Simulation summary

Within DFT (r2SCAN), intermetallic HfIr (#11) is found to have a plasma frequency of 4.89 eV, a v_F,rms of 6.22 ×10⁵ m/s, a λ × ρ_0 of 13.1 ×10⁻¹⁶ Ω m², a smallest intraband plasma frequency of 3.83 eV, a maximum plasma energy ħω_p of 5.94 eV and a ρλ product along the best axis of 9.03 ×10⁻¹⁶ Ω m². Within r2SCAN+U, CsHg2Np3Cl12 (C2/m) is found to have an average Bader volume per Cs atom of 34.8 Å^3, an average Bader volume per Hg atom of 40.9 Å^3, an average Bader volume per Np atom of 20.1 Å^3 and an average Bader volume per Cl atom of 34.4 Å^3. C₁₂H₂₀Cl₂N₂OPt (#2) was studied in r2SCAN+rVV10, where its cohesive energy E_c including the spin-orbit interaction equals 4.43 eV/atom. Within r2SCAN+rVV10, C₁₂H₉CdN₃O₄ (#2) is found to have an incompressibility of 18 GPa.